Calculations on chalcopyrite InGaP2 [I-42d] (bands: hse06, direction: fastest, kelvin: 300, field: 100, length: 50, height: 0.17) with ensemble Monte Carlo (on r2SCAN's valleys corrected by HSE06, with an input set by hand) (remark: with an input chosen by hand) yield a longitudinal electron mobility (∥ E, Monte Carlo) of 3300 cm²/Vs.